Computed values

[DFT-r2SCAN] amorphous InGaZnO4 (cooled at 3 K/ps), hydroxyl's H at interstitial H (charge -1; with two electrons trapped on metals) (remark: such values missed their lab check, which had only other elements; a learned potential made the glass; some sites may ionize in a larger cell; some sites aren't minima in HSE06; most sites include a lasting rearrangement of the glass; most sites are probably less stable than at charge +1): ²H nuclear quadrupole coupling constant C_Q for H on O coordinated to 1 In and 1 Zn (mean absolute value, 4 sites) = 0.276 MHz